{"compound": "hexagonal Al₃RhY₃Ge₂", "space_group": "P6̄2m, hexagonal", "method": "GGA-PBEsol", "elastic stiffness constant C33 [GPa]": 195.1, "elastic stiffness constant C44 [GPa]": 99.43, "Poisson's ratio (Hill)": 0.207, "longitudinal wave velocity of the polycrystalline aggregate [km/s]": 5.914, "transverse elastic wave velocity in the polycrystal [km/s]": 3.593, "θD from the mean sound velocity [K]": 441.4}
{"compound": "monoclinic Al₄NbTi₃", "space_group": "Pm, monoclinic", "method": "GGA-PBEsol", "electronic density of states near the Fermi level (within about 0.4 eV) [states/eV per atom]": 0.681, "G_VRH [GPa]": 72.69, "Young's modulus (Voigt–Reuss–Hill average) [GPa]": 183.6, "frequency of the highest optical mode at Γ in the computed cell [cm-1]": 362.9, "formation energy referenced to the Pnma phases of TiAl and NbAl [meV per atom]": -5.025, "Poisson's ratio (Hill)": 0.263}
{"compound": "tetragonal ScGeS", "space_group": "P4/nmm, tetragonal", "method": "r²SCAN", "volume [Å³/atom]": 18.2}
{"compound": "rhombohedral ordered Mg₀.₅Cd₀.₅S₀.₅Se₀.₅", "space_group": "R3m, rhombohedral", "system": "-2.25% biaxial strain in the (0001) plane, other dimensions held", "method": "TASK", "calculated lowest direct bandgap [eV]": 3.045}